Computed values

| Crystal | Symmetry | System | Method | Result | experimental value |
|---|---|---|---|---|---|
| BeHPO4·H2O | P1, No. 1 | - | HSE06 | theoretical smallest direct gap 7.82 eV | - |
| orpiment (arsenic trisulfide) | - | As-on-S antisite | the study of a defect (r²SCAN+rVV10, against HSE06's band edges) | ΔEf of the defect at midgap under optimal growth conditions for its formation 1.18 eV | - |
| CsFeGe2O6 | I41/a | - | r²SCAN+U | ρ 3.99 g/cc; E_hull (compound itself excluded from the hull) -2 meV/atom | - |
| Ti3Mo2Tc2 | I4/mmm | - | r2SCAN | ρ 8.31 g/cc; E_hull (compound itself excluded from the hull) 31 meV/atom; atomization energy per atom 5.78 eV/atom; DOS(EF) 0.90 per eV per atom | - |
| SnMoO4 | Pnma | - | r2SCAN | G-modulus 15 GPa; E 35 GPa | - |
| PaAcC2 | R-3m, No. 166 | - | r2SCAN | cell volume per atom 19.3 Å^3/atom | - |
| tricalcium phosphate | P-1, No. 2 | - | HSE06 | theoretical smallest direct gap 7.11 eV | - |
| AuSi7(P2O7)8 | P-1 | - | a learned potential, harmonic, on a structure that the potential relaxed and DFT didn't | MLIP-predicted lowest ω_opt(Γ) (< 0 if imaginary) 40 cm⁻¹; highest Γ-point phonon frequency without LO-TO splitting (machine-learning potential) 1326 cm⁻¹; phonon ω_min over cell-doubling q (ML potential, < 0 if imaginary) 20 cm⁻¹; wavenumber of the largest imaginary mode from a machine-learned force field (written as negative, 0 if absent) 0 cm⁻¹; phonon ω_max (MLIP) 1326 cm⁻¹; MLIP-predicted mean phonon wavenumber 588 cm⁻¹ | - |
| Mo4TaHf3C8 | P2/m, No. 10 | - | r2SCAN | cell volume per atom 11.1 Å^3/atom | - |
| germanium arsenide | C2/m, No. 12 | - | r2SCAN | ρ 4.91 g/cc; E_hull (compound itself excluded from the hull) -13 meV/atom; atomization energy per atom 3.44 eV/atom | density 5.37 g/cm³ (SiAs type, directly measured density) |
| Sr2Pa2O7 | P21 | (001) surface | r2SCAN | surface energy γ 0.56 J m⁻² | - |
| thoreaulite (Ta2SnO6) | - | - | a learned potential, on slabs that it relaxed and DFT didn't | Wulff-averaged surface energy from slabs optimized by a machine learning interatomic potential without DFT relaxation 0.81 J m⁻²; Wulff area fraction of the main facet family from slabs relaxed with a machine-learning potential but not with DFT 39 %; equilibrium morphology flatness from MLFF-optimised slabs without DFT re-optimisation 1.66; equilibrium morphology elongation (slabs optimised with an ML potential, not with DFT) 1.01; Wulff shape sphericity (MLIP-relaxed slabs, no DFT relaxation) 0.87 | - |
| LaIr4Sn3Sb9 | R3 | - | r²SCAN+rVV10 | E_form -0.51 eV/atom | - |
| Ba4ZnInNb2O12 | P4/mmm | (110) surface | r2SCAN | surface energy γ 1.04 J m⁻² | - |
| Ta2HfZnO8 | C2/c, No. 15 | - | HSE06 | net magnetization 0.00 μ_B/atom | - |
| Ti15CsO6N12 | P-31m, No. 162 | - | r2SCAN | cell volume per atom 11.6 Å^3/atom | - |